First-principles data

an O vacancy with added N near the interface of amorphous Al2O3 on amorphous InGaZnO4, 2.0 Å into the amorphous Al2O3 from interface 2 by HSE06 (remark: one site in one model; a lower structure may be missing; not checked against measurements) → binding energy of N relative to a free N atom (positive if bound), Fermi level at the CBM of amorphous InGaZnO4 3.05 eV